Calculated properties

Formula	Case	Functional	Remark	Result
O_i near the a-HfO2/a-In3GaZn2O8 interface	distance to interface 2 = 5.4 Å, in a-In3GaZn2O8, CN(O) = 2 at q = +2, CN(In) = 2 and CN(Zn) = 1 at q = -2	TASK	one site in one model; a metastable level in HSE06; the glass itself may hold the carrier; includes a wider rearrangement of the stack; the defect moves or rebonds away from this site; not converged with the cell's size; its depth differs with its charge; the same calculation in HSE06 missed its lab check	(0/-1) charge transition level above the VBM of amorphous In3GaZn2O8 0.29 eV; (-1/-2) charge transition level above the VBM of amorphous In3GaZn2O8 0.35 eV
oxygen vacancy (V_O) close to the interface between amorphous Al2O3 and amorphous In3GaZn2O8	within non-crystalline Al2O3, 5.2 Å from interface no. 1	TASK	one site in one model; one charge is only metastable; the defect moves or rebonds away from this site; a lower state of another sort isn't counted; a lower structure may be missing; the same calculation in HSE06 missed its lab check	(+2/+1) charge transition level above the VBM of amorphous In3GaZn2O8 3.42 eV; (+2/0) charge transition level above the VBM of amorphous In3GaZn2O8 3.01 eV